{"compound": "YHCl2", "space_group": "P63/mmc", "method": "r²SCAN+rVV10", "energy separation between the two highest valence bands [eV]": 0.23}